Pd at the Σ11 (332)[1-10] STGB in bcc Mo, one solute atom per 0.93 nm² / PBEsol (remark: the same calculation in r2SCAN missed its lab check) / segregation energy at the preferred site with respect to the substitutional position in bulk Mo (negative = exothermic): -1.37 eV